Simulation summary

Ir-Rh-Co compound Ir2RhCo9 (P-62m) | RPBE (remark: doubtful: it includes the strain energy of another functional's geometry) | energy relative to the composition-weighted average of IrCo3 and RhCo3 in their P-6m2 forms: -0.319 meV/atom